DFT results

We ran PBEsol on the (11-20) surface plane of ordered CdS0.6Se0.4 in R3m (8.4 Å film) and found that its valence band maximum below the vacuum level is 5.86 eV.